DFT results

* *CO2 → *CO + *O on NiAl(100) (Al-terminated): RPBE//rev-vdW-DF2 activation barrier from the adsorbed reactant 0.68 eV, energy of the transition state relative to the gas-phase reactant -0.64 eV
* amorphous Al2O3 surface model (OH coverage = 7.2 nm⁻²), band of the O-H stretch of weakly hydrogen-bonded OH bonded to Al (one mode per cell) at the reacting site after the step O-H* + HfCl4 → O-HfCl3* + HCl, 1.1 nm² surface cell: r²SCAN+rVV10 (remark: such values missed their lab check in r2SCAN+rVV10; one small patch, and a learned potential made the glass; other bonds also changed, which the equation doesn't show; the product may have lower forms) harmonic wavenumber 3833 cm-1, harmonic wavenumber with D in place of H 2793 cm-1
* the reaction Co(tmeda)Cl2(g) + 2/7 O2(g) → Co(s) + 6/7 tmeda(g) + 2/7 HCN(g) + 4/7 CO(g) + 2 HCl(g), tmeda: tetramethylethylenediamine: optB88-vdW//rev-vdW-DF2 (remark: this method missed its lab check, putting depositions too far uphill) electronic reaction energy 1.10 eV, reaction free energy with each gas at 1 bar (200 °C) -0.90 eV, reaction free energy with each gas at 1 bar (300 °C) -1.25 eV, reaction free energy with each gas at 1 bar (400 °C) -1.59 eV
* a single Mn adatom on Cu(100) under 3% of biaxial compression: r²SCAN+rVV10 distance to the nearest Cu atom (at the easiest hop's saddle) 2.40 Å, height above the clean surface's outermost atom (at the easiest hop's saddle) 1.98 Å, Bader charge (at the easiest hop's saddle) 0.54 e, magnitude of its Hirshfeld spin moment (at the easiest hop's saddle) 4.93 μB
* pre-reaction complex of the gas-phase ligand exchange NbH2F3 + BH3 → NbH3F2 + BH2F, multiplicity: singlet: r²SCAN-D4//ωB97X-D3(BJ) (remark: not checked against measurements) enthalpy at 298 K relative to the separated reactants -195.1 kJ/mol
* amorphous Ga-Zn-O with Ga:Zn = 1:1, Zn atom (bonded to 3 O; to 4 O without the defect; 1.61 Å from the defect) at an O vacancy (charge 0; the missing O was bonded to 1 Ga and 3 Zn; nearest metals Zn at 1.5 Å, Zn at 1.6 Å, Zn at 1.9 Å, Ga at 1.9 Å and Zn at 3.7 Å): r2SCAN (remark: not checked against measurements; a learned potential made the glass; with the core hole its sign may differ) initial-state Zn 1s binding-energy shift (relative to its element's mean in the defect-free film) 0.90 eV, initial-state Zn 1s binding-energy shift (relative to the same atom without the defect) 0.92 eV
* β-gallium oxide, molybdenum at the gallium position, charge 0, spin 3/2, on the Ga site with 6 O at a mean 2.00 Å, about Cs symmetry, nucleus: Ga with 6 O at 1.93 to 2.09 Å, 3.12 Å from the atom with the most spin, mean of 2 alike: r²SCAN on HSE06 geometries (remark: the isotropic part lacks core polarization; in a test radical the isotropic part was over 25% off the all-electron value) isotropic ⁶⁹Ga hyperfine coupling a 44.1 MHz, axial ⁶⁹Ga hyperfine coupling b (A∥ = a + 2b) 0.74 MHz
* amorphous In-Ga-O with In:Ga = 1:5, O atom (bonded to 1 In and 2 Ga; 3.44 Å from the defect) at interstitial H (charge -1; as H on metal; nearest metals Ga at 1.6 Å, Ga at 1.7 Å, Ga at 2.7 Å, Ga at 3.1 Å and Ga at 3.1 Å): LAK on r²SCAN geometries (remark: such values missed their lab check; a learned potential made the glass; usually not the lowest form at this charge) quadrupole coupling C_Q of ¹⁷O 5.60 MHz
* aqueous reaction between the HF2⁻ anion and Si(SiH3)3-H (a cluster analogue of silicon) that breaks the Si–H bond, microsolvated with 1 extra H2O, 1 mol·L⁻¹ etchant, associative (via adduct): r²SCAN-D4/SMD//B3LYP-D4 (remark: this method missed its lab check; rough, as its top isn't a saddle; with so few waters the barrier may be far off) Gibbs energy barrier at 25 °C (largest rise from the reactants or any minimum reached first) 88.4 kJ/mol, log10 of the Eyring rate per bond in s⁻¹ (25 °C, 1 mol/L of etchant) -2.7
* La2O3(0001) (hexagonal, hydroxylated, 10.0 OH/nm²), surface O atom (bonded to H and 2 La, and to Al of the adsorbate; 0.2 Å above the adsorbate-free surface's top heavy atom) beside the adsorbed product of the step O-H* + AlMe3 → O-AlMe2* + CH4, at a coverage of 0.83/nm²: r²SCAN ΔSCF on r²SCAN+rVV10 geometries (remark: its lab check passed, but had no case like this; one of several forms of this termination; the surface is metastable, as it has a lower form; the substrate's O line converged slowly; the product may have lower forms; a little less sure, as it converged slowly) core-level O 1s binding-energy shift (relative to the substrate's own line) 3.38 eV, final-state (screening) part of the O 1s shift (relative to the substrate's own line) 1.66 eV
* amorphous 5:1:3 indium-gallium-zinc oxide, Zn atom (bonded to 4 O; 2.37 Å from the defect) at an O vacancy (charge +2; the missing O was bonded to 2 In and 2 Zn; nearest metals In at 2.1 Å, Zn at 2.4 Å, In at 2.5 Å, Zn at 2.7 Å and Zn at 2.9 Å): HSE06 on r²SCAN geometries (remark: such values missed their lab check; a learned potential made the glass; includes a lasting rearrangement of the glass) quadrupole coupling C_Q of ⁶⁷Zn 29.3 MHz
* amorphous In-Ga oxide (In:Ga = 2:1), O atom (bonded to 3 In and 1 Ga; 3.71 Å from the defect) at an O vacancy (charge 0; the missing O was bonded to 4 In; nearest metals In at 1.7 Å, In at 1.9 Å, In at 2.3 Å, In at 2.4 Å and Ga at 3.5 Å): LAK on r²SCAN geometries (remark: such values missed their lab check; a learned potential made the glass; it may ionize in a larger cell) quadrupole coupling C_Q of ¹⁷O 3.15 MHz